Calculations on neutral V_Cd (site 3 of 4) in Cd2SSe in Cm (pure-element reservoirs, 32-atom supercell) with MACE-MPA-0 (machine-learned potential) yield a ΔEf of 2.5 eV. With DFT-PBEsol, we obtain for an anti-ThCr2Si2-type Gd2BiO2(100) slab (d_slab = 3.9 Å) an E_surf of 0.9 J m⁻². Calculations on a CdS(010) slab in Pmmn (d_slab = 12.7 Å) with DFT-HSE06 yield a theoretical Eg (direct) of 2.482 eV. When bulk CdS (P63mc) is measured, the band gap is 2.4 eV (bulk). With DFT-r2SCAN, we obtain for a Ti2Rh(110) slab in I4/mmm (d_slab = 6.4 Å) a theoretical band gap of 0.0 eV. Measurements on bulk Ti2Rh (phase not stated) find a band gap of 0 eV (a metal, no gap). With DFT-r2SCAN, we obtain for an AuSn5Sb4(100) slab in I4/mmm (d_slab = 6.4 Å) an E_surf of 0.5 J m⁻². With DFT-r2SCAN, we obtain for a (001) slab of Ni4ZnO5 (parent-cubic {110} orientation, with a thickness of about 7 Å) (remark: not the ground state; doubtful) a work function Φ of 4.1 eV. Calculations on a BaSF(100) slab in C2/m (d_slab = 5.9 Å) with DFT-HSE06 yield an avg. NN distance rNN of 2.347 Å, a z_max − z_min of the slab's atomic positions of 4.685 Å and a shortest nearest-neighbor distance of 2.095 Å. With EAM (force field), we obtain for FePt5Ni6 in Immm a cell volume per atom of 12 Å^3/atom. With DFT-PBEsol, we obtain for a GaAl3N3As(11-20) slab in P3m1 (d_slab = 4.9 Å) an E_surf of 1.1 J m⁻². Calculations on a rocksalt GaTe(001) slab in Fm-3m (d_slab = 8.7 Å) with DFT (LDA) (remark: doubtful: it includes the strain energy of another functional's geometry) yield an E_surf of 0.5 J m⁻². With DFT-r2SCAN, we obtain for Ag_Ti in γ-TiAl in P4/mmm (1-in-16 replacement) a D(E) averaged from about 0.4 eV below to about 0.4 eV above EF of 0.787 states/eV per atom. With HISS, we obtain for a neutral Ni-on-Sc antisite in ScNi2P2 in I4/mmm (25-atom cell) a D(E) averaged from about 0.4 eV below to about 0.4 eV above EF of 0.262 states/eV per atom.